Simulation summary

| crystal | symmetry | system | method | result | observed |
|---|---|---|---|---|---|
| GeN | P$\bar{1}$ | - | DFT (r2SCAN) | density 5.29 g/cm3; decomposition energy ΔE$_d$ (compound minus competing phases) 90 meV per atom; atomisation energy per atom 4.39 eV atom⁻¹ | - |
| orthorhombic Y2TiO5 | Pnma | - | DFT (r2SCAN) | density 4.92 g/cm3; atomisation energy per atom 7.10 eV atom⁻¹ | - |
| Sc$_7$N | P6$_3$/mmc | - | DFT (r2SCAN) | density 3.18 g/cm3; decomposition energy ΔE$_d$ (compound minus competing phases) 11 meV per atom; atomisation energy per atom 4.66 eV atom⁻¹; N(E$_F$) 0.65 per eV per atom | - |
| Sr3MgAs6O18I2 | P3 | - | r²SCAN+rVV10 | density 4.73 g/cm3; decomposition energy ΔE$_d$ (compound minus competing phases) 17 meV per atom; atomisation energy per atom 4.61 eV atom⁻¹ | - |
| TaFe$_4$ | I4/mmm | - | DFT (r2SCAN) | density 10.47 g/cm3; decomposition energy ΔE$_d$ (compound minus competing phases) 46 meV per atom; atomisation energy per atom 5.33 eV atom⁻¹; N(E$_F$) 0.70 per eV per atom | - |
| Ag$_2$BeSiO$_4$ | I$\bar{4}$ | - | DFT (r2SCAN) | density 5.92 g/cm3; decomposition energy ΔE$_d$ (compound minus competing phases) 9 meV per atom; atomisation energy per atom 5.13 eV atom⁻¹ | - |
| Zn$_3$MoO$_6$ | Pnma | - | DFT (r2SCAN) | density 5.32 g/cm3; decomposition energy ΔE$_d$ (compound minus competing phases) 47 meV per atom; atomisation energy per atom 4.51 eV atom⁻¹ | - |
| HgNbSe$_3$ | P4/nmm | - | r²SCAN+rVV10 | density 7.23 g/cm3; decomposition energy ΔE$_d$ (compound minus competing phases) 277 meV per atom; atomisation energy per atom 3.55 eV atom⁻¹; N(E$_F$) 0.35 per eV per atom | - |
| BiOsO4 | Pnna | - | DFT (r2SCAN) | density 9.88 g/cm3; decomposition energy ΔE$_d$ (compound minus competing phases) 7 meV per atom; atomisation energy per atom 4.86 eV atom⁻¹ | - |
| La$_2$AlO$_4$ | P$\bar{1}$ | - | DFT (r2SCAN) | density 5.35 g/cm3; decomposition energy ΔE$_d$ (compound minus competing phases) 88 meV per atom; atomisation energy per atom 6.67 eV atom⁻¹ | - |
| Mn2Fe2OsF15 | R-3c | - | r²SCAN+U | density 4.32 g/cm3; decomposition energy ΔE$_d$ (compound minus competing phases) 16 meV per atom | - |
| Sr$_5$PtC$_2$S$_2$ | Cmcm | - | DFT (r2SCAN) | density 4.34 g/cm3; decomposition energy ΔE$_d$ (compound minus competing phases) 129 meV per atom; atomisation energy per atom 4.70 eV atom⁻¹; N(E$_F$) 0.23 per eV per atom | - |
| RuPd$_3$P$_5$ | Cmc2$_1$ | - | r²SCAN+rVV10 | density 7.15 g/cm3; decomposition energy ΔE$_d$ (compound minus competing phases) 178 meV per atom; atomisation energy per atom 4.59 eV atom⁻¹; N(E$_F$) 0.44 per eV per atom | - |
| CoGaTaS$_5$ | P2$_1$/m | - | r²SCAN+rVV10 | density 5.13 g/cm3; decomposition energy ΔE$_d$ (compound minus competing phases) 35 meV per atom; atomisation energy per atom 4.82 eV atom⁻¹; N(E$_F$) 0.09 per eV per atom | - |
| Cu$_5$FeGa$_4$Rh$_2$O$_{13}$ | P$\bar{6}$m2 | - | r²SCAN+U+rVV10 | density 6.36 g/cm3; decomposition energy ΔE$_d$ (compound minus competing phases) 46 meV per atom | - |
| Li$_3$MnO$_2$F$_2$ | Cc | - | r²SCAN+U | density 3.51 g/cm3; decomposition energy ΔE$_d$ (compound minus competing phases) 52 meV per atom | - |
| Hf1 P1 S6 Sb1 | #2 | - | r²SCAN+rVV10 | density 3.74 g/cm3; atomisation energy per atom 4.25 eV atom⁻¹ | - |
| MgGeO$_3$ | P6$_3$/mmc | - | DFT (r2SCAN) | density 4.63 g/cm3; decomposition energy ΔE$_d$ (compound minus competing phases) 182 meV per atom; atomisation energy per atom 4.99 eV atom⁻¹ | MgGeO3 (ilmenite, R-3): density 4.97 g/cm³ |
| Cd$_3$RhO$_6$ | Ia$\bar{3}$ | - | DFT (r2SCAN) | density 6.83 g/cm3; decomposition energy ΔE$_d$ (compound minus competing phases) 124 meV per atom; atomisation energy per atom 3.49 eV atom⁻¹ | - |
| ScAlSe3 | Cmc21 | no spin | r²SCAN+rVV10 | density 4.12 g/cm3; atomisation energy per atom 4.69 eV atom⁻¹ | - |
| Ni$_2$ZrO$_5$ | P$\bar{1}$ | - | r²SCAN+U | density 5.03 g/cm3; decomposition energy ΔE$_d$ (compound minus competing phases) 258 meV per atom | - |
| Ba$_2$MoSnAs$_4$ | P$\bar{1}$ | - | DFT (r2SCAN) | density 5.67 g/cm3; decomposition energy ΔE$_d$ (compound minus competing phases) 210 meV per atom; atomisation energy per atom 3.68 eV atom⁻¹; N(E$_F$) 0.25 per eV per atom | - |
| Be$_4$Ga$_2$Ge$_3$SiN$_{10}$ | C2 | - | r²SCANh | density 4.96 g/cm3; decomposition energy ΔE$_d$ (compound minus competing phases) 37 meV per atom | - |
| Hg$_4$InAsSe$_4$ | R3m | - | r²SCAN+rVV10 | density 7.54 g/cm3; decomposition energy ΔE$_d$ (compound minus competing phases) 42 meV per atom; atomisation energy per atom 2.21 eV atom⁻¹; N(E$_F$) 0.01 per eV per atom | - |